Ga₂Al₅P₅As₂ (Cm); PBEsol; a 17.00 Å; cell length b 3.908 Å; unit-cell parameter c 9.559 Å
ordered Ga₀.₅Al₁.₅BP₃ (C2), C incorporated on the P sublattice (next to 2 Al and 2 B), site fraction 1/18; r2SCAN; a 5.040 Å; cell length b 15.94 Å; unit-cell parameter c 5.046 Å; average distance from the impurity site to the 4 nearest atoms 1.848 Å; relative change in volume per atom -2.752 %
D03-ordered triiron aluminide, Ru incorporated on the Fe sublattice (next to 8 Fe), site fraction 1/24; r2SCAN; a 5.808 Å; average distance from the impurity site to the 8 nearest atoms 2.561 Å; relative change in volume per atom 1.128 %
Al₂BAs₃ (Imm2); HSE06; a 3.756 Å; cell length b 11.41 Å; unit-cell parameter c 5.459 Å; volumetric mass density 4.110 g/cm^3; mean NN distance 2.215 Å; smallest interatomic separation 2.083 Å
TaIrSi (F-43m), Os incorporated on the Ir sublattice, site fraction 1/16; r2SCAN; a 5.919 Å; average distance from the impurity site to the 8 nearest atoms 2.545 Å; relative change in volume per atom 0.071 %
TiMoSi (Pnma); r2SCAN; a 6.729 Å; cell length b 3.349 Å; unit-cell parameter c 8.055 Å
Ga4AlAs4Sb (R3m), Sn substituting for Al, 1 in 4; r2SCAN; a 4.120 Å; unit-cell parameter c 49.90 Å; average distance from the impurity site to the 4 nearest atoms 2.646 Å; relative change in volume per atom 2.019 %
chalcopyrite cadmium silicon phosphide, Mn incorporated on the Cd sublattice, site fraction 1/10; HSE06; a 5.685 Å; unit-cell parameter c 10.46 Å; average distance from the impurity site to the 4 nearest atoms 2.497 Å; relative change in volume per atom -0.510 %
TiCo2Al5 (I4/mmm), Ru substituting for Co, 1 in 8; r2SCAN; a 3.907 Å; unit-cell parameter c 14.37 Å; average distance from the impurity site to the 12 nearest atoms 2.597 Å; relative change in volume per atom 1.438 %
hexagonal zinc selenide, Mo incorporated on the Zn sublattice, site fraction 1/18; r2SCAN; a 4.012 Å; unit-cell parameter c 6.572 Å; average distance from the impurity site to the 4 nearest atoms 2.495 Å; relative change in volume per atom 0.646 %
AgCuSb (I4/mmm); r2SCAN; a 4.226 Å; unit-cell parameter c 12.66 Å; volumetric mass density 8.610 g/cm^3; mean NN distance 2.725 Å; smallest interatomic separation 2.713 Å
Ca4GeSe5 (I4); HSE06; a 9.338 Å; unit-cell parameter c 5.923 Å; volumetric mass density 4.037 g/cm^3; mean NN distance 2.854 Å; average bond length from Se to its 6 closest atoms 2.958 Å